- AlSiCN (P3m1), -1.5% biaxial strain in the (11-20) plane: mBJ calculated smallest direct gap 5.376 eV
- Hf2Si (P63/mmc): r²SCAN resistivity at 300 K 32.6 μΩ cm